First-principles data

Crystal & Symmetry & Method & Volume [Å³/atom] \\
\hline
Cu$_3$ZrO$_4$ & C2/m, no. 12 & r2SCAN+U & 13.1 \\